{"formula": "Y2Mo3Ge4", "sg": "Pnma", "xc": "r2SCAN", "ΔHf [eV per atom]": -0.57}
{"formula": "Pd6CuSb", "sg": "C2/m", "xc": "r2SCAN", "ΔHf [eV per atom]": -0.25}
{"formula": "monoclinic Ba3CuIn2", "sg": "C2/c", "xc": "r2SCAN", "ΔHf [eV per atom]": -0.34}
{"formula": "orthorhombic Sc2Ru3Al", "sg": "Cmmm", "xc": "r2SCAN", "ΔHf [eV per atom]": -0.59}
{"formula": "triclinic Na2InVF6", "sg": "P1", "xc": "r²SCAN+U", "ΔHf [eV per atom]": -2.82}
{"formula": "Y6Ir2Te3Se", "sg": "C2/m", "xc": "r²SCAN+rVV10", "ΔHf [eV per atom]": -1.44}
{"formula": "triclinic Na2PdIrF8", "sg": "P-1", "xc": "r2SCAN", "ΔHf [eV per atom]": -2.08}
{"formula": "Ti2Rh3Sn2", "sg": "R3m", "xc": "r2SCAN", "ΔHf [eV per atom]": -0.75}